Computed values

formula & symmetry & system & measured & theory & remark & result \\
\hline
ScTiN & P3m1 & - & - & r²SCAN & - & atomic volume 14.1 A^3/atom \\
SrMgO$_2$ & P3$_1$21 & - & - & vdW-DF3-opt1 & - & elastic Debye temperature θ$_D$ 425.2 K \\
AuPt2Zn & I-4m2 & - & - & HSE06 & doubtful: differences from other cells or methods may come from unequal k-meshes, smearings or other settings & lowest q = 0 optical phonon frequency ν$_{opt}$ (minus sign if imaginary) 89.78 cm⁻¹ \\
YHfNi & P4/nmm & - & - & PET-OMat-S (machine-learned potential) & - & isotropic shear modulus μ (Hill approximation) 33.17 GPa; Hill Young's modulus E$_H$ 87.94 GPa; C$_{11}$ 130.1 GPa; C$_{12}$ 62.35 GPa; C$_{13}$ 57.46 GPa; C$_{33}$ 141.7 GPa \\
Ni$_2$Al & Fd-3m & constrained to the Ni$_2$In lattice & - & r²SCAN & - & lowest q = 0 optical phonon frequency ν$_{opt}$ (minus sign if imaginary) -54.70 cm⁻¹ \\
15R-zinc sulphide & - & uniaxial [11-20] strain of +3.6% & unstrained ZnS (zincblende, F-43m): band gap 3.8 eV (direct) & GW (G0W0 from r2SCAN) & - & calculated minimum direct band gap 3.449 eV \\
Zr$_3$Co$_4$Zn & R-3m & - & - & r²SCAN & - & net magnetic moment μ 0.29 μB per atom \\
ScPb & P21/m & - & - & PBEsol & - & electronic DOS in a window of about ±0.4 eV centered on the Fermi energy 0.645 states/eV per atom \\
Tl$_3$H$_2$Cl & Immm & at a pressure of 1.5 GPa & - & LDA & - & electronic DOS in a window of about ±0.2 eV centered on the Fermi energy 0.220 states/eV per atom \\
GaAl$_4$N$_5$ & R3m & - & - & GAM & - & reciprocal of the direction-averaged inverse hole effective mass 0.728 m_e \\
KYLuF$_7$ & Amm2 & - & - & MS-PBEl & doubtful: the cell and its end members may not have kept one structure & KY$_2$F$_7$–KLu$_2$F$_7$ mixing energy (Cmmm endmembers as reference) 0.905 meV/atom \\
W5Ag & Cmmm & -1% biaxial strain in the (001) plane & - & HSE06 & - & calculated bandgap energy 0.00 eV \\